Simulation summary

According to SevenNet-l3i5 (machine-learned potential), a neutral Sr monovacancy in SrSb₂Se₄ [Fdd2, No. 43] (28 atoms per supercell, pure elements as reference) (remark: doubtful) has an E_form of 3.99 eV.

According to DFT-LDA, a neutral Te antisite on the S site in Pb₄SSe₂Te [P-1, No. 2] (32 atoms per supercell, pure elements as reference) (remark: doubtful: it includes the strain energy of another functional's geometry) has an E_form of 0.25 eV.

At the DFT (PBEsol) level, neutral interstitial N in CaPdIn₅ [P4/mmm, No. 123] (28 atoms per supercell, pure elements as reference) (remark: doubtful) shows an E_form of 0.61 eV.

At the SG4 level, a neutral Ca monovacancy in Ca₂Mg₅As₃N₂ [I4/mmm, No. 139] (24 atoms per supercell, pure elements as reference) (remark: doubtful: it includes the strain energy of another functional's geometry) shows an E_form of 5.00 eV.

According to SevenNet-l3i5 (machine-learned potential), a neutral Pt monovacancy in Tl₂PtCl₅Br [I4mm, No. 107] (36 atoms per supercell, pure elements as reference) has an E_form of 2.75 eV.

According to SevenNet-0 (machine-learned potential), neutral interstitial C in YGe [C2/c, No. 15] (32-site supercell, μ_Ge at the Ge-rich limit) has an E_form of 1.95 eV.

According to DFT-LDA, a neutral Sc antisite on the Mg site (next to 4 Mg and 4 Zn) in Mg₂ScZn [F-43m, No. 216] (32 atoms per supercell, pure elements as reference) (remark: doubtful: it includes the strain energy of another functional's geometry) has an E_form of -0.12 eV.

According to r2SCAN+SOC, a neutral In monovacancy (site 4 of 5) in In₅GaP₃As₃ [Pm, No. 6] (24 atoms per supercell, pure elements as reference) (remark: doubtful) has an E_form of 4.31 eV.

At the SCAN level, a neutral Si vacancy (site 2 of 2) in ZrSi3O8 [Cmmm] (24-atom cell, from the pure elements) (remark: doubtful: it includes the strain energy of another functional's geometry) shows an E_form of 12.63 eV.

According to HSE06 hybrid DFT, a neutral Al antisite on the Pt site in Rh₂PtAl [I-4m2, No. 119] (32 atoms per supercell, pure elements as reference) (remark: doubtful: it includes the strain energy of another functional's geometry) has an E_form of -1.50 eV.

At the HSE06 hybrid DFT level, a neutral Mg self-interstitial in Mg₂Cd₃HgTe₆ [P-4m2, No. 115] (24 atoms per supercell, pure elements as reference) (remark: doubtful: it includes the strain energy of another functional's geometry) shows an E_form of 0.03 eV.

At the DFT (PBEsol) level, a neutral Ag monovacancy in AgInGeSe₄ [I-4, No. 82] (35 atoms per supercell, pure elements as reference) shows an E_form of 1.14 eV.

At the PET-MAD-S 1.6 (machine-learned potential) level, a neutral N monovacancy in B1 scandium nitride (32-site supercell, μ_N at the N-rich limit) shows an E_form of 4.47 eV.

According to DFT (PBEsol), a neutral Ir monovacancy (site 1 of 3) in Y₂MnIr₄Si₃ [P-4m2, No. 115] (30 atoms per supercell, pure elements as reference) (remark: not the ground state) has an E_form of 2.78 eV.

At the DFT (PBEsol) level, a neutral Pt-on-Co antisite in CoPt4 [I4/mmm] (25-atom cell, Co-rich) shows an E_form of 0.36 eV.

According to r2SCAN meta-GGA, a neutral Cu vacancy in Y2CuSe [R-3m] (28-atom cell, from the pure elements) has an E_form of 0.43 eV.

At the optB88-vdW level, a neutral Al monovacancy (site 2 of 3) in Y₂NiAl₈ [P4/mmm, No. 123] (33 atoms per supercell, pure elements as reference) (remark: doubtful: it includes the strain energy of another functional's geometry) shows an E_form of 1.40 eV.

At the SevenNet-l3i5 (machine-learned potential) level, a neutral Cd self-interstitial in MgCd₅Te₆ [P-4m2, No. 115] (24 atoms per supercell, pure elements as reference) shows an E_form of 1.34 eV.

At the rMS-RPBEl level, a neutral B monovacancy in Ta₂NbB₆ [P-31m, No. 162] (27 atoms per supercell, pure elements as reference) shows an E_form of -0.03 eV.

According to PET-OMat-S (machine-learned potential), a neutral Ni antisite on the Pt site in HfPtNiZn [I-4m2, No. 119] (32 atoms per supercell, pure elements as reference) has an E_form of 1.19 eV.

According to HSE06 hybrid DFT, a neutral O monovacancy in BaLaO [P4/nmm, No. 129] (24 atoms per supercell, pure elements as reference) (remark: doubtful: it includes the strain energy of another functional's geometry) has an E_form of 6.40 eV.

At the HSE06 hybrid DFT level, a neutral Ag-on-La antisite in La2Ni3AgSi4 [P-4m2] (30-atom cell, from the pure elements) (remark: doubtful: it includes the strain energy of another functional's geometry) shows an E_form of 4.30 eV.

According to BLYP, a neutral Al antisite on the In site (site 4 of 4) in ScIn₄AlN₆ [C2, No. 5] (36 atoms per supercell, pure elements as reference) (remark: doubtful: it includes the strain energy of another functional's geometry) has an E_form of -3.72 eV.

At the DFT (PBEsol) level, a neutral C antisite on the S site in Nb₄SnC₂S [P-6m2, No. 187] (32 atoms per supercell, pure elements as reference) shows an E_form of 2.08 eV.